crystal & space group & method & result & measured \\
\hline
monoclinic LaBi6SbS12 & P21/m, monoclinic & r²SCAN+rVV10 & mass per unit volume 6.29 g/cm3; formation energy ΔEcp relative to the most competing phases 16 meV atom⁻¹; cohesive energy Ec 3.65 eV per atom & - \\
CsPr5Ru9Ir3Si10Sb2 & Pmm2 & DFT (r2SCAN) & mass per unit volume 8.19 g/cm3; formation energy ΔEcp relative to the most competing phases 70 meV atom⁻¹; electronic density of states at the Fermi level N(EF) 0.47 per eV per atom & - \\
monoclinic CsV6Sb6 & C2/m, monoclinic & r²SCAN+rVV10 & mass per unit volume 6.32 g/cm3; cohesive energy Ec 3.96 eV per atom; electronic density of states at the Fermi level N(EF) 0.491 per eV per atom & - \\
Mg4CdO5 & C2/m & DFT (r2SCAN) & mass per unit volume 4.77 g/cm3; formation energy ΔEcp relative to the most competing phases 61 meV atom⁻¹; cohesive energy Ec 4.79 eV per atom & - \\
monoclinic ReBr4 & C2/m, monoclinic & r²SCAN+rVV10 & mass per unit volume 6.29 g/cm3; formation energy ΔEcp relative to the most competing phases 14 meV atom⁻¹; cohesive energy Ec 3.16 eV per atom & ReBr4 (phase not stated): density 5.47 g/cm³ \\
monoclinic W3Ni4Pt2 & P21/m, monoclinic & DFT (r2SCAN) & mass per unit volume 16.43 g/cm3; formation energy ΔEcp relative to the most competing phases 31 meV atom⁻¹; cohesive energy Ec 6.13 eV per atom; electronic density of states at the Fermi level N(EF) 0.44 per eV per atom & - \\
hexagonal CsHf8Sb4Te8 & P-6m2, hexagonal & r²SCAN+rVV10 & mass per unit volume 6.98 g/cm3; formation energy ΔEcp relative to the most competing phases 35 meV atom⁻¹; cohesive energy Ec 4.92 eV per atom; electronic density of states at the Fermi level N(EF) 0.44 per eV per atom & - \\
YIrO4 & P21/c & DFT (r2SCAN) & mass per unit volume 7.88 g/cm3; formation energy ΔEcp relative to the most competing phases 11 meV atom⁻¹; cohesive energy Ec 5.87 eV per atom & - \\
Pd3Cu21Ag2Au10 & Pmmm & DFT (r2SCAN) & mass per unit volume 12.84 g/cm3; formation energy ΔEcp relative to the most competing phases 22 meV atom⁻¹; cohesive energy Ec 3.78 eV per atom; electronic density of states at the Fermi level N(EF) 0.25 per eV per atom & - \\
Sc6CoSb2 & P-62m & DFT (r2SCAN) & mass per unit volume 4.82 g/cm3; formation energy ΔEcp relative to the most competing phases 11 meV atom⁻¹; cohesive energy Ec 4.43 eV per atom; electronic density of states at the Fermi level N(EF) 0.60 per eV per atom & - \\
trigonal V4Al2CN & P-3m1, trigonal & DFT (r2SCAN) & mass per unit volume 5.05 g/cm3; formation energy ΔEcp relative to the most competing phases 20 meV atom⁻¹; cohesive energy Ec 5.52 eV per atom; electronic density of states at the Fermi level N(EF) 0.56 per eV per atom & - \\
tetragonal Nd2Ni2In & P4/mbm, tetragonal & DFT (r2SCAN) & mass per unit volume 8.04 g/cm3; formation energy ΔEcp relative to the most competing phases 25 meV atom⁻¹; electronic density of states at the Fermi level N(EF) 0.64 per eV per atom & - \\
Na2ThIr4Si4 & I4/mmm & DFT (r2SCAN) & mass per unit volume 9.62 g/cm3; cohesive energy Ec 5.78 eV per atom; electronic density of states at the Fermi level N(EF) 0.52 per eV per atom & - \\
CsHf2Te3Se & R-3m & r²SCAN+rVV10 & mass per unit volume 6.16 g/cm3; formation energy ΔEcp relative to the most competing phases 29 meV atom⁻¹; cohesive energy Ec 4.67 eV per atom; electronic density of states at the Fermi level N(EF) 0.32 per eV per atom & - \\
hexagonal KSnP & P63mc, hexagonal & DFT (r2SCAN) & mass per unit volume 3.53 g/cm3; formation energy ΔEcp relative to the most competing phases -45 meV atom⁻¹; cohesive energy Ec 2.96 eV per atom & - \\
HfTiPb2 & I4/mmm & DFT (r2SCAN) & mass per unit volume 11.97 g/cm3; formation energy ΔEcp relative to the most competing phases 214 meV atom⁻¹; cohesive energy Ec 4.09 eV per atom; electronic density of states at the Fermi level N(EF) 0.52 per eV per atom & - \\